DFT results

At the HSE06 hybrid DFT level, Rb2BaNpTe4 (space group P2/m) shows a computed least direct gap of 1.30 eV. According to r2SCAN meta-GGA, CsTlCO3 (space group C2/m) has a formation energy of -1.56 eV/atom. According to r2SCAN meta-GGA, NbNiPt2 (space group Pmmn) has a shear modulus of 94.9 GPa, a Young's modulus of 254 GPa, a Poisson ratio of 0.34, a density of 15.5 g/cm³, a hydrostatic bulk modulus of 259 GPa and a universal anisotropy index of 0.42. According to r2SCAN+rVV10, C8H20Br2CoO6 (space group P-1) has an elastic constant (C45) of 1.3 GPa, an elastic constant (C46) of 0.7 GPa and an elastic constant (C56) of -1.8 GPa. At the HSE06 hybrid DFT level, Ir3Ge2P2 (space group P21/c) shows a computed band gap of 0.00 eV. According to r2SCAN meta-GGA, MgZn10Ga2 (space group Fmmm) has a states at the Fermi level per eV per atom of its element (Zn 3d) of 0.008, a states at the Fermi level per eV per atom of its element (Ga 4s) of 0.099 and a states at the Fermi level per eV per atom of its element (Ga 4p) of 0.24. According to r2SCAN+rVV10, C6H2N2S2 (space group P-1) has a mean electron effective mass of 3.40 m_e. At the r2SCAN+rVV10 level, C26H10F8 (space group P-1) shows an electron mass (at 12° from c) of 1.9 m_e, an electron mass (at 16° from the normal to the ac plane) of 5.9 m_e and an electron mass (at 16° from a) of 31 m_e. According to r2SCAN meta-GGA, HfRh2Sn2 (space group Pmmn) has a permittivity at 633 nm (ε1) of 3.8 and a permittivity at 633 nm (ε2) of 15. According to r2SCAN meta-GGA, La2TiIr3P4 (space group P-4m2) has a volume of 17.5 Å³/atom. According to r2SCAN+rVV10, K2TlPbBr6 (space group P21/c) has a formation energy of -1.29 eV/atom. At the HSE06 hybrid DFT level, SrTh(CN2)3 (space group R3) shows a computed band gap of 4.75 eV. At the r2SCAN meta-GGA level, Ba2Ga2Sn3 (space group C2/m) shows a unscreened plasma energy of free electrons of 2.56 eV, a least unscreened plasma energy over polarisations of 1.59 eV, a lowest plasmon of 11.07 eV, a sunlight absorbed by an opaque piece of 47 %, a daylight through a 10 nm film of 18 % and a width of hyperbolic range of 0.00 eV. At the r2SCAN meta-GGA level, W2Rh9Zn (space group P4/mmm) shows a resistivity times mean free path along worst axis of 15.9 ×10⁻¹⁶ Ω m². According to r2SCAN meta-GGA, junitoite (CaZn2Si2O7·H2O) has an electron density of states mass of 0.45 m_e, an effective density of conduction states at 300 K of 7.6e+18 per cm³, a distance to the next conduction band of 0.87 eV, a hole mass of 4.9 m_e, a hole density of states mass of 5.9 m_e and an effective density of valence states at 300 K of 3.6e+20 per cm³. At the r2SCAN+rVV10 shifted to the HSE06 gap level, NaLiPr2Te4 (space group P2/m) shows a refractive index at long wavelengths of 2.73, an electronic permittivity of 7.46, a refractive index at 589 nm of 3.21, a birefringence at long wavelengths of 0.146, a birefringence at 589 nm of 0.279 and an onset of direct absorption at 1 per μm of 2.51 eV. According to r2SCAN+rVV10, RbK2Te3 (space group Cmcm) has a wavelength (dip in reflectance) of 440 nm and a reflectance (dip in reflectance) of 13 %. According to r2SCAN meta-GGA, BaIn2Ge (space group Cmcm) has an interband ε2 (3 eV) of 13 and an interband ε2 (5 eV) of 5.8. According to r2SCAN + spin-orbit coupling, NbCoRhZn (space group F-43m) has a magnetic anisotropy constant of -1.01 MJ/m³ and a magnetic anisotropy energy of -0.35 meV per magnetic atom. At the r2SCAN meta-GGA level, ScTaCoRu (space group P4mm) shows an absorption of a small sphere in water (400 to 700 nm) of 8.9 μm²/μm³ and an absorption of a small sphere in water (700 to 1350 nm) of 4.4 μm²/μm³. According to r2SCAN+rVV10, CsTlSiS3 (space group P-1) has a field gradient Vzz (Si) of 2.77 ×10²¹ V/m² and a field gradient's asymmetry (Si) of 0.91. According to r2SCAN meta-GGA, ZrNb2Rh5 (space group Pbam) has a mean Bader charge (Zr) of 1.65 e, a mean Bader charge (Nb) of 1.32 e and a mean Bader charge (Rh) of -0.86 e. At the r2SCAN+rVV10 level, C9H13N3O4 (space group P-1) shows a mean Bader basin volume (C) of 7.7 Å³, a mean Bader basin volume (H) of 4.8 Å³, a mean Bader basin volume (O) of 16.8 Å³ and a mean Bader basin volume (N) of 14.8 Å³. According to r2SCAN meta-GGA, La11Cu4Si6 (space group C2/m) has a nearest neighbours (Cu–Cu) of 2.52 Å, a nearest neighbours (Cu–Si) of 2.56 Å, a nearest neighbours (La–Cu) of 2.98 Å and a nearest neighbours (La–Si) of 3.14 Å. According to r2SCAN meta-GGA, YNi2Al3 (space group P6/mmm) has a resistivity times mean free path along worst axis of 13.3 ×10⁻¹⁶ Ω m². At the r2SCAN+U level, LaCu3Fe4O12 (space group Im-3) shows a net magnetic moment of 0.00 μB/atom. At the r2SCAN meta-GGA level, SrCeV2O8 (space group I-4m2) shows a field gradient Vzz (Sr) of 2.98 ×10²¹ V/m², a field gradient's asymmetry (Sr) of 0.00, a quadrupole coupling size (Sr) of 22.0 MHz, a highest NQR line (Sr) of 3.66 MHz, a field gradient Vzz (Ce) of -3.54 ×10²¹ V/m² and a field gradient's asymmetry (Ce) of 0.00. According to HSE06 hybrid DFT, Ba9Ta2(N3)N9 (space group P-1) has a computed least direct gap of 2.23 eV, a computed band gap with spin-orbit coupling of 2.20 eV and a computed least direct gap with spin-orbit coupling of 2.22 eV. At the r2SCAN meta-GGA level, CaGa2As2 (space group P2/m) shows an electron mass (along b) of 0.17 m_e, an electron mass (at 13° from the normal to the bc plane) of 0.23 m_e and an electron mass (at 13° from c) of 0.39 m_e. At the r2SCAN meta-GGA level, Ca2Pt4Si3As (space group P-4m2) shows a unscreened plasma energy of free electrons of 4.64 eV, a least unscreened plasma energy over polarisations of 2.25 eV, a lowest plasmon of 17.90 eV, a plasmonic quality −ε1/ε2 at 633 nm of 0.64, a sunlight absorbed by an opaque piece of 36 % and a daylight through a 10 nm film of 36 %. At the r2SCAN+rVV10 level, C12H9ClN2O4 (space group P-1) shows an elastic constant (C24) of 1.4 GPa, an elastic constant (C25) of -1.2 GPa, an elastic constant (C26) of 0.7 GPa, an elastic constant (C34) of 9.0 GPa, an elastic constant (C35) of 4.5 GPa and an elastic constant (C36) of -1.0 GPa. According to r2SCAN+rVV10 shifted to the HSE06 gap, RbK2NaBr4 (space group Cmcm) has an onset of direct absorption at 1 per μm of 5.30 eV, a computed onset above band gap of 0.07 eV, an onset of direct absorption at 10 per μm of 6.29 eV, a direct absorption at 589 nm of 0.00 per μm and an efficiency of an ideal solar cell 0.5 μm thick by direct absorption of 0.0 %.